DFT results

Compound  Space group  Functional  Result  experiment
CaYMg2Au4  P4/mmm  r2SCAN  electrons per atom (filled shells, Y 4d) 2.5; band centre from the Fermi level (filled shells, Y 4d) -2.81 eV; electrons per atom (filled shells, Au 5d) 9.8; band centre from the Fermi level (filled shells, Au 5d) -4.81 eV  -
AuPd7Mg4  P-1, triclinic  r2SCAN  electrons per atom (filled shells, Pd 4d) 9.6; band centre from the Fermi level (filled shells, Pd 4d) -2.69 eV; electrons per atom (filled shells, Au 5d) 9.7; band centre from the Fermi level (filled shells, Au 5d) -4.64 eV  -
Zn6Ca2Ba  P6/mmm, hexagonal  r2SCAN  mean Bader basin volume (Ba) 26.7 Å³; mean Bader basin volume (Ca) 15.6 Å³; mean Bader basin volume (Zn) 26.1 Å³  -
ZnLi2GeS4  Pc, monoclinic  r2SCAN  electron density of states mass 3.2 m_e; effective density of conduction states at 300 K 1.4e+20 per cm³; distance to the next conduction band 0.00 eV; hole mass 1.3 m_e; hole density of states mass 1.6 m_e; effective density of valence states at 300 K 5e+19 per cm³  -
Ga3PdScY2Ge2  Amm2, orthorhombic  r2SCAN  reflectance (450 nm) 56 %; reflectance (550 nm) 50 %; reflectance (633 nm) 53 %; reflectance (650 nm) 53 %  -
K2DyHoSe4  P2/m  r2SCAN+rVV10 shifted to the HSE06 gap  refractive index at long wavelengths 2.28; electronic permittivity 5.22; refractive index at 589 nm 2.43; birefringence at long wavelengths 0.124; birefringence at 589 nm 0.172; onset of direct absorption at 1 per μm 3.51 eV  -
In2NbHf  P4/mmm, tetragonal  r2SCAN  unscreened plasma energy of free electrons 4.68 eV; least unscreened plasma energy over polarisations 4.26 eV; lowest plasmon 14.47 eV; sunlight absorbed by an opaque piece 45 %; daylight through a 10 nm film 30 %; width of hyperbolic range 0.00 eV  -
Cs2GeBr2Cl4  I4/mmm  r2SCAN+rVV10  nearest neighbours (Ge–Cl) 2.32 Å; nearest neighbours (Ge–Br) 2.48 Å; nearest neighbours (Cs–Cl) 3.63 Å  -
TiCl3  C2/m, monoclinic  r2SCAN+U+rVV10  energy above hull 0.0 meV/atom; density 2.64 g/cm³  TiCl3 (hexagonal): density 2.64 g/cm³ (298 K)
BiIn2Mg2  P-1, triclinic  r2SCAN+rVV10  mean Bader basin volume (Mg) 9.3 Å³; mean Bader basin volume (In) 32.1 Å³; mean Bader basin volume (Bi) 41.7 Å³  -
FeH2P2O7  C2/c, monoclinic  r2SCAN+U shifted to the HSE06 gap  onset of direct absorption at 1 per μm 5.96 eV; calculated onset above band gap 1.63 eV; onset of direct absorption at 10 per μm 6.96 eV; direct absorption at 589 nm 0.00 per μm; efficiency of an ideal solar cell 0.5 μm thick by direct absorption 0.0 %  -
Au2Ca6N  P2_1/c, monoclinic  r2SCAN  states at the Fermi level per eV per atom of its element (Ca 3d) 0.35; states at the Fermi level per eV per atom of its element (Au 5d) 0.025; states at the Fermi level per eV per atom of its element (N 2p) 0.099  -
Sr4Pt3Cu  Pmm2  r2SCAN  reflectance (450 nm) 44 %; reflectance (550 nm) 41 %; reflectance (633 nm) 41 %; reflectance (650 nm) 42 %  -
PdNi3Hf3As4  Pm, monoclinic  r2SCAN  mean Bader basin volume (Hf) 13.5 Å³; mean Bader basin volume (Ni) 12.9 Å³; mean Bader basin volume (Pd) 17.8 Å³; mean Bader basin volume (As) 20.5 Å³  -
C6H4PbS2  P2_1/c, monoclinic  r2SCAN+rVV10  elastic constant (C11) 30.9 GPa; elastic constant (C12) 25.7 GPa; elastic constant (C13) 18.5 GPa; elastic constant (C22) 38.1 GPa; elastic constant (C23) 25.7 GPa; elastic constant (C33) 86.4 GPa  -
Ta3O6N  Cm, monoclinic  r2SCAN  electron mass (along b) 0.47 m_e; electron mass (at 17° from c) 1.1 m_e; electron mass (at 17° from the normal to the bc plane) 3.3 m_e  -
Ni9La2Si  Cmmm, orthorhombic  r2SCAN  states at the Fermi level 0.69 per eV per atom  -
Ti4CaTe8  R-3m, rhombohedral  r2SCAN+rVV10  bulk modulus 32 GPa  -
La3Ru3Ga  Cmcm  r2SCAN  permittivity at 633 nm (ε1) 1.8; permittivity at 633 nm (ε2) 27  -
Y6Sr2BaO12  P-6, hexagonal  r2SCAN  mean electron mass 0.79 electron masses  -
SnMnAg2Se4  Pmn2_1, orthorhombic  r2SCAN+rVV10  net moment 0.0 μB per atom  -
Sn2Ni  Fm-3m, cubic  r2SCAN  unscreened plasma energy of free electrons 6.25 eV; lowest plasmon 14.69 eV; plasmonic quality −ε1/ε2 at 633 nm 0.22; sunlight absorbed by an opaque piece 37 %; daylight through a 10 nm film 15 %; mean interband ε2 from 800 to 2500 nm 16  -
Zn8Ni4Mg  I4/mmm, tetragonal  r2SCAN  permittivity at 633 nm (ε1) -1.9; permittivity at 633 nm (ε2) 14  -
ordered K1.5Li0.5SeO3  P-3m1, trigonal  r2SCAN  nearest neighbours (Se–O) 1.69 Å; nearest neighbours (Li–O) 2.29 Å; nearest neighbours (K–O) 2.72 Å  -
Ruddlesden-Popper Ti2Ca3O7  -  r2SCAN  hydrostatic bulk modulus 155 GPa  -
C16H12NiO12  P-1  HSE06  calculated band gap 2.9 eV  -
Na2SnGeP2  P3m1  HSE06  calculated band gap 1.0 eV  -
Ir2CoFeTa2Mg2  P-4m2, tetragonal  r2SCAN  bulk modulus 171 GPa  -
CuRhSrBa  R3m, rhombohedral  r2SCAN+rVV10  quadrupole coupling size (Sr) 11.8 MHz; highest NQR line (Sr) 1.96 MHz; field gradient Vzz (Rh) 4.71 ×10²¹ V/m²; field gradient's asymmetry (Rh) 0.00; field gradient Vzz (Cu) 4.25 ×10²¹ V/m²; field gradient's asymmetry (Cu) 0.00  -
Mg2FeO5B  Pbam, orthorhombic  r2SCAN+U  distance to the next valence band of its spin 0.00 eV  -
RuO5P  C2/c, monoclinic  r2SCAN  electron density of states mass 1.5 m_e; effective density of conduction states at 300 K 4.5e+19 per cm³; distance to the next conduction band of its spin 0.32 eV; hole mass 1.2 m_e; hole density of states mass 3.5 m_e; effective density of valence states at 300 K 1.6e+20 per cm³  -
AlTi4GeC2  P-6m2, hexagonal  r2SCAN  mean interband ε2 from 800 to 2500 nm 29  -